Calculated properties

HSE06 gives K2SnSe3 (potassium tin selenide) (No. 2) (ε_biax = -1% in the (001) plane) a calculated band gap of 2.6 eV.
PBEsol predicts that intermetallic La2PtCu (No. 38) (ε_biax = -2.4% in the (100) plane) has a volume of 24 Å³ per atom.